Calculated properties

Q: What does B3LYP-D4/C-PCM with no outer waters give for [Rh(C2H3O2)(H2O)5]2+ in water (octahedral, singlet, ligand bound by 1 carboxyl O; ligand, in any protonation state: acetate)?
A: The maximum harmonic vibrational wavenumber is 3772 cm-1.

Q: What does B3LYP-D4/C-PCM with no outer waters give for [Pt(C6H5N3)(OH)4(H2O)](aq) (octahedral, singlet, ligand bound by 1 ring N, protonated at ring N; ligand, in any protonation state: benzotriazole)?
A: The maximum harmonic vibrational wavenumber is 3767 cm-1.